Computed values

[SCAN] Zr5ScGaTe2 (Amm2) (remark: doubtful: it includes the strain energy of another functional's geometry): energy of mixing ΔE_mix (reference states: Sc₆GaTe₂ and Zr₆GaTe₂, both in space group P6̄2m) = -21.98 meV/atom